α-PdBi$_2$ (C2/m) was studied in r2SCAN+rVV10, where its bulk elastic modulus equals 66 GPa.

Within r²SCAN, CaB$_6$O$_{10}$ (P2$_1$/c) is found to have a bulk elastic modulus of 70 GPa.

full-Heusler Ni2HfSn (Fm-3m) was studied in r²SCAN, where its bulk elastic modulus equals 170 GPa.

Within r²SCAN, KMg4(PO4)3 (P-1) is found to have a bulk elastic modulus of 95 GPa.

ScFeB$_4$ (Pbam) was studied in r²SCAN, where its bulk elastic modulus equals 241 GPa.

Zr3ZnO (Cmcm) was studied in DFT-LDA, where its bulk elastic modulus equals 154 GPa.

Within r²SCAN, Ho$_3$Ru$_2$Ge$_3$ (Cmcm) is found to have a bulk elastic modulus of 113 GPa.

Hf$_2$TiO$_6$ (P4$_2$/mnm) was studied in r²SCAN, where its bulk elastic modulus equals 229 GPa.

Within r²SCAN, Ca$_2$PdAg (P4/mmm) is found to have a bulk elastic modulus of 49 GPa.

Ba2InO3Cl (P4/nmm) was studied in r²SCAN, where its bulk elastic modulus equals 72 GPa.

Within r2SCAN+U, CaCo15(CO3)16 (R-3) is found to have a bulk elastic modulus of 129 GPa.

Co$_{16}$Ru$_{47}$Zn (Cm) was studied in r²SCAN, where its bulk elastic modulus equals 284 GPa.

Within r²SCAN, La2Pt6Al (P-3m1) is found to have a bulk elastic modulus of 152 GPa.

Ti$_3$Ta$_2$C$_4$ (P$\bar{3}$m1) was studied in r²SCAN, where its bulk elastic modulus equals 261 GPa.

BiMgVO$_5$ (P2$_1$/c) was studied in r2SCAN+U, where its bulk elastic modulus equals 79 GPa.

Within r2SCAN+rVV10, Mg$_2$Ga$_2$Te$_5$ (P$\bar{3}$m1) is found to have a bulk elastic modulus of 32 GPa.